Compound & Symmetry & System & Functional & Remark & Formation energy [eV per atom] \\
\hline
LiCu3ZrTe4 & P-43m & - & HSE06 hybrid DFT & - & -0.67 \\
Ca3MnN3 & Cmcm & - & r2SCAN meta-GGA & not the ground state; doubtful: it includes the strain energy of another functional's geometry & -1.06 \\
Be$_2$CuScTe$_4$ & Aem2 & - & r2SCAN meta-GGA & - & -0.57 \\
ZnGaSnAs3 & Imm2 & - & DFT-LDA & - & -0.14 \\
AsNi$_5$V & P4/mmm & - & r2SCAN meta-GGA & - & -0.18 \\
Te$_2$V & P6$_3$mc & - & MS-B86bl & doubtful: it includes the strain energy of another functional's geometry & -0.36 \\
MoNbNi$_2$Ti$_4$ & P4/mmm & - & r2SCAN meta-GGA & - & -0.20 \\
NbSn$_2$TaY$_2$ & P$\bar{4}$m2 & - & HSE06 hybrid DFT & - & -0.53 \\
Co$_2$Se$_3$ & R$\bar{3}$ & - & DFT (PBEsol) & - & -0.35 \\
SiTe$_3$Tl & C2/m & - & r²SCAN+D3(BJ) & - & -0.10 \\
Al$_3$Fe$_4$Mn & P4/mmm & - & DFT (PBEsol) & - & -0.27 \\
CuAlF4 & P-43m & - & DFT (PBEsol) & - & -2.43 \\
barium calcium tantalum oxide (BaCaTa$_{2}$O$_{6}$) & P4/mmm, no. 123 & - & MACE-MPA-0 (machine-learned potential) & - & -2.96 \\
CrFe$_5$Zn$_2$ & I4/mmm & - & DFT (PBEsol) & doubtful & 0.02 \\
S$_6$VW$_2$ & Cm & - & rev-vdW-DF2 & - & -0.99 \\
Mo$_2$NbTe$_8$Ti & Pmm2 & - & r²SCAN+rVV10 & - & -0.43 \\
Mo$_3$TaTi$_2$ & I4/mmm & - & PET-MAD-S 1.6 (machine-learned potential) & - & -0.12 \\
Ga$_3$IrZr$_2$ & R$\bar{3}$m & - & r2SCAN meta-GGA & - & -0.71 \\
Au$_2$MgZn & P4/mmm & - & RPA@r²SCAN & - & -0.42 \\
Pt$_7$Ti & I4/mmm & - & LAK & doubtful: it includes the strain energy of another functional's geometry & -0.48 \\
AgCuGa$_2$SeTe$_3$ & P1 & P1 ordered phase, 50% dissimilar pairs & r2SCAN meta-GGA & - & -0.33 \\
Ba$_2$O$_5$Y$_2$ & P4/mmm & - & MS2 & doubtful: it includes the strain energy of another functional's geometry & -3.11 \\
AlBiS & Cmc2$_1$ & - & HSE06 hybrid DFT & doubtful: it includes the strain energy of another functional's geometry & -0.61 \\
LaLuN$_4$O$_2$Ta$_2$ & Fmm2 & - & DFT (PBEsol) & - & -2.00 \\
Ru$_{13}$Sn$_3$ & Pm$\bar{3}$m & - & PET-OMat-S (machine-learned potential) & - & 0.40 \\
As$_8$Ga$_5$In$_3$ & R3m & R3m ordered phase, 38% dissimilar pairs & DFT (PBEsol) & - & -0.24 \\
wurtz-kesterite Ag$_2$S$_4$SiZn & - & - & PET-MAD-S 1.6 (machine-learned potential) & - & -0.64 \\
Al$_3$As$_2$Sb & Immm & - & r2SCAN meta-GGA & - & -0.15 \\
MnPSiO & Pmc21 & - & DFT (PBEsol) & - & -0.83 \\
Ag$_2$Au$_2$Sn$_3$ & Amm2 & - & PET-OMat-S (machine-learned potential) & - & -0.01 \\
Au$_4$SnSr & F$\bar{4}$3m & - & HSE06 hybrid DFT & doubtful: it includes the strain energy of another functional's geometry & -0.39 \\
KO$_8$P$_3$ & C2/m & - & DFT-LDA & - & -2.40 \\